A neutral zinc-site vacancy in orthorhombic CaIrZn (space group Cmcm) was studied in r²SCAN, where its net moment change per monovacancy (ΔM_vac) equals 0.00 μ_B.